Computed values

| formula | space group | case | functional | formation enthalpy [eV/atom] | measured |
|---|---|---|---|---|---|
| natrolite (Na2Al2Si3O10·2H2O) | - | - | r2SCAN | -2.5 | formation enthalpy = -5728 kJ/mol for Na2Al2Si3O10(H2O)2, or -2.581 eV/atom (natrolite, 298 K) |
| monoclinic As4SeS4 | C2/c, #15 | - | r2SCAN+rVV10 | -0.1 | - |
| trigonal Na2LiBr3 | P-3m1, #164 | - | r2SCAN | -1.8 | - |
| Tl4GeS4 | Cc | - | r2SCAN+rVV10 | -0.5 | - |
| rhombohedral Li3IrAl2 | R3m, #160 | - | r2SCAN | -0.5 | - |
| triclinic KNbBr2Cl6 | P-1, #2 | spin polarisation off | optB86b-vdW | -1.3 | - |
| TlLaSe2 | R-3m | - | r2SCAN+rVV10 | -1.6 | - |
| rhombohedral Sr2Cd3O5 | R3m, #160 | - | r2SCAN | -1.9 | - |